the reaction Al(N(CH3)2)Cl2* → Al(N(CH3)2)Cl* + Cl* on Al-terminated Ni2Al3(10-11) by rev-vdW-DF2 → Al-Cl bond length in the transition state (breaking bond) 3.47 Å, magnitude of the TS imaginary frequency with the slab atoms held fixed 55 cm⁻¹, net Bader charge of the adsorbate at the transition state -1.56 e, change in forward activation energy on including zero-point energy -0.02 eV
AlCl3(ads) → AlCl2(ads) + Cl(ads) on Al-terminated Al3Ta(110), CH3O-precovered at 8.6 nm⁻², slab area 1.4 × 10⁻¹⁴ cm² per cell by rev-vdW-DF2 (remark: the saddle has no imaginary mode on a rigid slab; the surface itself rearranges; counts from the reactant's rearranged layer; the top may be too high, as its layer is in a higher form than the reactant's) → Al-Cl bond length in the transition state (breaking bond) 3.00 Å, net Bader charge of the adsorbate at the transition state -0.92 e, change in forward activation energy on including zero-point energy 0.01 eV
Al(CH3)Cl2* dissociating to Al(CH3)Cl* + Cl* on Al/Cu-terminated θ-CuAl2(101) by rev-vdW-DF2 → Al-Cl bond length in the transition state (breaking bond) 3.17 Å, magnitude of the TS imaginary frequency with the slab atoms held fixed 62 cm⁻¹, net Bader charge of the adsorbate at the transition state -0.32 e, change in forward activation energy on including zero-point energy -0.02 eV